crystal; symmetry; method; B_0 [GPa]
monoclinic Hf2Ti3Ge4; P21/c; r2SCAN; 145
LaB3O6; C2/c; r2SCAN; 128
rhombohedral Zn2ScSbO6; R3; r2SCAN+rVV10; 194
Hf4ZnN2; R-3m; r2SCAN+rVV10; 173
orthorhombic ZrIrCu; Cmcm; r2SCAN; 186
orthorhombic Ho6Pd2In; Immm; r2SCAN; 65
hexagonal LaMg3Ag2; P6/mmm; r2SCAN+rVV10; 55
cubic KCePd6Se8; Pm-3; r2SCAN; 83